r2SCAN run on Ca2LaTaO6 (space group Pc) finished: second-order elastic constant C44 = 75.5 GPa, second-order elastic constant C55 = 64.8 GPa, second-order elastic constant C66 = 70.1 GPa, second-order elastic constant C15 = 0.1 GPa, second-order elastic constant C25 = -16.2 GPa, second-order elastic constant C35 = 16.4 GPa
r2SCAN run on half-Heusler TiRhBi finished: max. longitudinal piezo coefficient e = 1.41 C/m², largest longitudinal piezoelectric charge coefficient = 15.9 pC/N, largest piezoelectric shear constant d = 27.5 pC/N, absolute value of the hydrostatic piezoelectric modulus dh = 0.0 pC/N, effective g33 along the optimum direction = 54.7 mV m/N, largest squared electromechanical coupling coefficient for thickness vibration = 3.8 %
r2SCAN+rVV10 run on AgCu2AsTe4 (space group I-42m) (remark: without LO-TO splitting) finished: highest optical phonon frequency at Γ = 200 1/cm
HSE06 + spin-orbit coupling run on BaTa6O16 (space group Amm2), CB electrons finished: thermoelectric power (TEP) at 900 K with doping of 1e+18 per cubic centimetre = -684 μV/K, thermoelectric power (TEP) at 900 K with doping of 1e+19 per cubic centimetre = -486 μV/K, thermoelectric power (TEP) at 900 K with doping of 1e+20 per cubic centimetre = -290 μV/K, thermoelectric power (TEP) at 900 K with doping of 1e+21 per cubic centimetre = -115 μV/K
r2SCAN run on Sr2MnN3 (space group Cmce) finished: phonon free energy Fph(50 K) = 60 meV per atom, phonon free energy Fph(100 K) = 57 meV per atom, phonon free energy Fph(200 K) = 46 meV per atom, phonon free energy Fph(298 K) = 26 meV per atom, phonon free energy Fph(600 K) = -73 meV per atom, phonon free energy Fph(1000 K) = -259 meV per atom
r2SCAN run on Pd3Cu2Ag (space group P4/mmm) finished: Tc (μ* = 0.10) = 0.00 K, Tc (μ* = 0.16) = 0.00 K
HSE06 + spin-orbit coupling run on ScGeSe3 (space group Cmc21) finished: Seebeck coefficient Sa of the undoped material at 300 K = 4 μV/K, Seebeck coefficient Sa of the undoped material at 600 K = 6 μV/K, Seebeck coefficient Sa of the undoped material at 900 K = 6 μV/K, thermoelectric power of the undoped crystal parallel to the b axis at 300 K = 10 μV/K, thermoelectric power of the undoped crystal parallel to the b axis at 600 K = 18 μV/K, thermoelectric power of the undoped crystal parallel to the b axis at 900 K = 27 μV/K
r2SCAN+U and HSE06 run on Ca3MnN3 (space group P63/m) finished: high-frequency dielectric constant = 6.02, ionic dielectric constant ε_ion = 9.16, RI = 2.45, double refraction = 0.270, optical reflectivity at photon energies below Eg = 0.177, clamped-ion polarisability = 16.6 Å³ per formula unit